{"formula": "Si: the Si(001) surface with 1 As, 2 Cl and 2 H added, structure 774663", "xc": "PBEsol", "total energy change from the initial state [eV]": -0.78}